clean Cu(110) surface, bis(ethylcyclopentadienyl)ruthenium adsorbed on a full inhibitor layer of (dimethylamino)trimethylsilane (bound by SiMe3(NMe2) → SiC5H14N* + ½ H2; 1.9 per nm²), 10 Pa gas pressure, 1.08 nm² cell by transition-state theory on rev-vdW-DF2//r²SCAN+rVV10 (remark: not checked against measurements; with estimated vibrations) => log10 of the fractional coverage of physisorbed or chemisorbed intact molecules in equilibrium with the gas at 250 °C, not counting reactions -8.5